M'-TaYO₄ by r²SCAN => minimum distance from Ta to any other atom 1.873 Å